Q: What does rev-vdW-DF2 on r2SCAN+rVV10 geometries give for one NH3 molecule in normal-density amorphous SiO₂ generated by bond switching (at the bottleneck of one simulation cell, within a ring of 7 Si and 7 O, centered 2.23 Å from the nearest atom of the unperturbed glass, shortest contact H···O 1.87 Å) (remark: not checked against measurements; the glass is a bond-switching model; a lower path may be missing)?
A: The bottleneck energy of the easiest permeation path through the glass, relative to the permeant in vacuum is 0.52 eV and the diffusion activation energy ED (maximum along the most favourable pathway through the glass, measured from the most stable site) is 1.12 eV.